an As dangling bond (backed by two Ga and one As) with added F near the interface of Al2O3 on As-terminated GaAs(001) (1.2 Å into the GaAs from interface 2, the lower As-terminated (001) face of GaAs against Al2O3) was studied in DFT-HSE06 (remark: one site in one model; the site was built around H, so may be tight; a lower structure may be missing; the passivant doesn't stay bonded at the defect; the defect moves or rebonds away from this site; its depth differs with its charge; not checked against measurements), where its dissociation energy to interstitial F 8.9 Å inside the GaAs, Fermi level at the middle of the GaAs band gap equals 1.46 eV and its binding energy (positive if bound) relative to interstitial F 8.9 Å into the GaAs, Fermi level at the CBM of GaAs equals 1.46 eV.